Calculated properties

## reaction RhCp(CO)2* → RhCp(CO)* + CO* on Rh(111) precovered with 1.3 (Cp) per nm², surface cell area 1.57 nm²
harmonic transition-state theory on RPBE//rev-vdW-DF2 results
remark: may be too fast, as any rise to the separated fragments isn't counted
log₁₀ of the reaction probability per gas-surface collision at 300 °C, without blocking by the layer: 0.0

## Nb(110) with 3.3 Cl/nm² on the terrace, etch step *NbO + *Cl → NbOCl(g) (the Nb is an adatom, and takes Cl from the terrace), 1.23 nm² surface cell
rev-vdW-DF2//r2SCAN+rVV10 results
remark: not checked against measurements; its electronic state is in doubt; the open-shell product is less sure
effective barrier including desorption, defined as the largest rise from any state to a later state: 5.49 eV

## single adsorbed copper atom on a pseudomorphic copper double layer supported on Ir(111)
RPBE results
remark: the same calculation in r2SCAN+rVV10 missed its lab check on metal adatoms; the added element's arrangement is assumed
adsorption energy relative to the free atom (negative = bound): -2.326 eV

## α-cristobalite SiO2(101) slab bearing 4.9 single silanols (≡Si-OH) per square nanometer of surface, band of the umbrella of CH3 bonded to Ga (2 modes per cell) at the reacting site after the step O-H* + GaMe3 → O-GaMe2* + CH4, cell area 1.6 nm²
r2SCAN+rVV10 results
remark: such values missed their lab check in r2SCAN+rVV10; the product may have lower forms
harmonic vibrational frequency of the band's lowest mode: 1226 cm⁻¹
highest harmonic normal-mode frequency within the band: 1231 cm⁻¹

## MoCl5 adspecies on the Si termination of Mo5Si3(110)
detailed balance with unit sticking on rev-vdW-DF2 results
remark: this method missed its lab check on binding energies
desorption rate constant at 200 °C, log10(k/s⁻¹): -21.5
desorption rate constant at 300 °C, log10(k/s⁻¹): -14.4
desorption rate constant at 400 °C, log10(k/s⁻¹): -9.5

## a rearranged form of amorphous InGaZnO4 with OH, after adsorbing 6.9 HCl per nm², 1.16 nm² cell
r2SCAN+rVV10 results
remark: a rebuilt layer, which a real surface needn't reach; one patch of a glass that a learned potential made
mean Bader charge of lifted surface O bonded to 1 H from the added atoms, before modification: -1.24 e
⟨q_Bader⟩ after modification, lifted surface O bonded to 1 added H: -1.22 e

## amorphous Al2O3 surface with an OH density of 7.2 nm⁻², reaction O-H* + MoCp2H2 → O-MoH(C5H5)2* + H2 (MoCp2H2 = bis(cyclopentadienyl)dihydridomolybdenum), 1.11 nm² supercell
r2SCAN+rVV10 results
remark: one patch of a glass that a learned potential made; the slab has a lower form
QTAIM charge of the reacting Mo atom at the transition state: 1.60 e

## gaseous AlEt3(NCMe), NCMe: acetonitrile
PBE0-D3(BJ) results
magnitude of the dipole moment: 7.40 D
orbital energy of the HOMO: -6.06 eV
calculated HOMO–LUMO gap: 5.23 eV
zero point energy: 630.8 kJ mol⁻¹
absolute entropy at 298 K (standard state): 538 J/(mol K)
ω of the strongest IR band (harmonic): 3010 cm⁻¹

## gaseous Ir(MeCp)(CO)2
PBE0-D3(BJ) results
shortest Ir–C bond distance between the central atom and a ligand: 1.841 angstrom
longest Ir-C bond length, centre to ligand: 2.279 angstrom
IAO partial charge of the central Ir atom: 0.62 e
central-atom Ir charge from Bader charge analysis: 0.54 e

## reaction RhCl* + H* → Rh* + HCl* on Si-terminated MnP-type RhSi(011) (axes b < a < c)
RPBE//rev-vdW-DF2 results
remark: this method puts whole depositions too far uphill
energy change of the surface reaction, each species adsorbed on its own: 1.21 eV

## Y-doped t-ZrO2 (P42/nmc) with 6.25% cation substitution, 1.56% charge-compensating and 3.12% uncompensated O vacancies per O site, 0 GPa, Zr30Y2O61 quasirandom supercell, single configuration
r2SCAN+rVV10 results
cell volume normalized per cation site: 33.57 Å^3

## amorphous In-Ga-Zn-O (In:Ga:Zn = 10:1:1), O atom (of a hydroxyl; neighbours In at 2.18 Å (which has 5 O), In at 2.19 Å (5 O); H at 0.982 Å; 0.98 Å from the defect) at interstitial H (charge +1; as a hydroxyl; nearest metals In at 2.6 Å, In at 2.6 Å, In at 3.0 Å, In at 3.1 Å and In at 3.2 Å)
HSE06 ΔSCF on r2SCAN geometries results
remark: a learned potential made the glass; includes a lasting rearrangement of the glass; without the cell's charged background, about 0.2 eV higher per unit of positive charge
O 1s chemical shift in binding energy, referenced to the average of all O sites in the defect-free film: 1.10 eV

## amorphous HfO2 surface with an OH density of 6.7 nm⁻², reaction PH3 → PH2* + H* (with the H going to the surface's O), 10 Pa gas pressure, 1.19 nm² cell
transition-state theory on optB88-vdW//r2SCAN+rVV10 results
remark: r2SCAN+rVV10 missed its lab check on sticking probabilities; one patch of a glass that a learned potential made; other bonds change too; the product can fall back, so it assumes a further step that takes 1 s
log10 of the site-normalized net reaction rate in s⁻¹ at 150 °C, with competing channels neglected: -14.7
log10 of the site-normalized net reaction rate in s⁻¹ at 250 °C, with competing channels neglected: -14.2
log10 of the site-normalized net reaction rate in s⁻¹ at 350 °C, with competing channels neglected: -13.8
log10 of the site-normalized net reaction rate in s⁻¹ at 450 °C, with competing channels neglected: -13.5

## interstitial O at the metastable form of the Σ5 (310)[001] symmetric tilt grain boundary in θ-CuAl2, most stable interstitial site, solute coverage of 1 atom per 0.91 nm²
r²SCAN results
remark: not checked against measurements; a lower structure may exist
energy change on segregation from an interstitial site in bulk CuAl2 (negative if energetically favourable): -0.35 eV

## dissociation of cyclo[CCCHCHCH]* into cyclo[CCCCHCH]* and H* on Sc/Si-terminated ScSi(010) (c < a < b setting)
RPBE//rev-vdW-DF2 results
remark: the barrier may be too low, as DFT didn't follow the whole path
forward activation barrier from the adsorbed reactant: 1.43 eV

## β-Si3N4, nearest-neighbor Ge_Si–C_Si pair, C1-symmetric defect with net charge -1
HSE06 at r2SCAN's lattice results
remark: the defect has a further local mode, which wasn't calculated
average distance between the defect C atom and 3 neighboring N atoms: 1.440 angstrom

## single gas-phase pair of neutral Ne and Os atoms, lowest-energy electronic solution found, classical scattering integral over the repulsive part of the pair potential, energy as E_CM
scalar-relativistic MP2 results
remark: not checked against measurements
momentum-transfer cross section at 100 eV: 3.32 Å²
momentum-transfer cross section at 300 eV: 2.00 Å²

## zero-bias junction of FE Hf0.5Zr0.5O2(001) (Pca2_1) with Ti-terminated TiN(111) on both sides, 8 cation planes thick, ordered alloy, rock-salt TiN strained to fit the film, abrupt single-domain model, polarization counted from cubic fluorite, polarized from bottom to top, with one O vacancy between cation planes 1 and 2 from the bottom, on a site that is fourfold in the bulk, one per 79 Å², neutral cell
r2SCAN+rVV10 results
remark: not checked against measurements; the film became distorted at an interface
relaxed vacancy–Zr nearest-neighbor distance: 2.08 angstrom
relaxed vacancy–O nearest-neighbor distance: 2.42 angstrom
relaxed vacancy–Hf nearest-neighbor distance: 2.19 angstrom

## the gas-phase reaction GaH2(OEt) → GaH(OEt) + H
a collision-limit estimate on ωB97M-V//PBE0-D3(BJ) results
remark: not checked against measurements
common logarithm of an upper bound on the high-pressure-limit rate constant in s⁻¹ at 200 °C: -19.8
common logarithm of an upper bound on the high-pressure-limit rate constant in s⁻¹ at 300 °C: -13.4
common logarithm of an upper bound on the high-pressure-limit rate constant in s⁻¹ at 400 °C: -8.9

## ZrO2 in the polar orthorhombic Pca2₁ phase with La on 6.25% of the cation sublattice, layered by filling adjacent cation planes ⊥ b in turn, and charge-compensating vacancies on 1.56% of O sites, zero stress, Zr30La2O63 supercell, homogeneous switching via Pbcm with O atoms crossing the cation planes
HSE06 on r2SCAN+rVV10 geometries results
remark: not checked against measurements
energy barrier for polarization reversal: 162.6 meV per formula unit

## amorphous In-Ga-Zn oxide (In:Ga:Zn = 1:1:4), O atom (neighbours Zn at 1.99 Å (which has 3 O), Zn at 2.00 Å (4 O), Zn at 2.03 Å (4 O), In at 2.10 Å (5 O); 3.02 Å from the defect) at interstitial H (charge -1; as H on metal; nearest metals Zn at 1.7 Å, Zn at 1.7 Å, In at 2.8 Å, Ga at 3.0 Å and Zn at 3.4 Å)
r²SCAN results
remark: not checked against measurements; a learned potential made the glass; usually not the lowest form at this charge; without the cell's charged background, about 0.2 eV higher per unit of positive charge; with the core hole its sign may differ
initial-state O 1s binding energy relative to the average for oxygen in the defect-free film: 0.14 eV
O 1s binding energy shift without final-state effects, relative to the same atom in the absence of the defect: 0.36 eV

## gas-phase reaction SiI3N(C(CH3)(NCH3))(CH3) → SiI2N(C(CH3)(NCH3))(CH3) + I
optB88-vdW//PBE0-D3(BJ) results
298 K enthalpy of reaction: 248.3 kJ mol⁻¹

## Ru(CH2CHCHCH2)(CO) on Ru(0001)
RPBE//rev-vdW-DF2 results
remark: the same calculation in rev-vdW-DF2 missed its lab check
ΔE_form (ref. Ru(s), CH4(g), H2O(g), H2(g)): 6.38 eV

## perovskite SrTiO3 with 1 Ta for Ti and 1 N for O in 8 formula units, lowest arrangement found, stress-free, space group P1
r2SCAN+rVV10 results
remark: not checked against measurements
effective number of nearest neighbors around Ti: 5.8
maximum titanium offset with respect to its site in the ideal structure: 0.10 angstrom
mean bond distance around Ta: 1.986 angstrom
shortest Ta–ligand distance: 1.909 angstrom
effective number of nearest neighbors around Ta: 5.9
maximum tantalum offset with respect to its site in the ideal structure: 0.10 angstrom